* IrPdNi2Si2 [P4mm]: BLYP near-Fermi-level density of states (DOS, window half-width ≈ 0.4 eV) 0.382 states/eV per atom
* Hf₃NbCN₂ [I4mm], Si replacing C (SiC), on 1 of 5 sublattice sites: SCAN+rVV10 near-Fermi-level density of states (DOS, window half-width ≈ 0.4 eV) 0.425 states/eV per atom
* PdTe2 [P-3m1], Ir substituting for Pd, 11.1% Ir: optPBE-vdW near-Fermi-level density of states (DOS, window half-width ≈ 0.4 eV) 0.502 states/eV per atom
* Mg₆IrPd₂ [P3̄m1], neutral Pd-site vacancy (VPd), 36 atoms/cell: MS0 near-Fermi-level density of states (DOS, window half-width ≈ 0.4 eV) 0.350 states/eV per atom
* Ge₇C₅ [Cm]: r²SCAN+rVV10 (remark: doubtful) near-Fermi-level density of states (DOS, window half-width ≈ 0.4 eV) 0.109 states/eV per atom
* NaCl-type GaTe, Pt replacing Ga (PtGa), on 1 of 27 sublattice sites: optB88-vdW (remark: doubtful) near-Fermi-level density of states (DOS, window half-width ≈ 0.4 eV) 0.410 states/eV per atom
* B20 NiSi [P2₁3], Bi replacing Si (BiSi), on 1 of 16 sublattice sites: r2SCAN near-Fermi-level density of states (DOS, window half-width ≈ 0.4 eV) 0.317 states/eV per atom
* Ti₃Te₅ [P1̄], neutral Ti-site vacancy (VTi) (site 3 of 4), 32 atoms/cell: r2SCAN near-Fermi-level density of states (DOS, window half-width ≈ 0.4 eV) 0.626 states/eV per atom
* HfMoSi [Pnma], neutral Mo-site vacancy (VMo), 24 atoms/cell: r2SCAN near-Fermi-level density of states (DOS, window half-width ≈ 0.4 eV) 0.384 states/eV per atom
* Zr₂PtPdCu₂In₂ [P4̄m2], neutral In antisite on the Pd site (InPd), 32 atoms/cell: optB88-vdW near-Fermi-level density of states (DOS, window half-width ≈ 0.4 eV) 0.319 states/eV per atom
* CsCl-type PtAl: MS1 near-Fermi-level density of states (DOS, window half-width ≈ 0.4 eV) 0.332 states/eV per atom
* Y₂BiO₂ [I4/mmm], Ru replacing Y (RuY), on 1 of 10 sublattice sites: r2SCAN near-Fermi-level density of states (DOS, window half-width ≈ 0.4 eV) 0.215 states/eV per atom, spin polarization ratio near the Fermi energy -31.61 %, total spin moment per cell 2.33 μ_B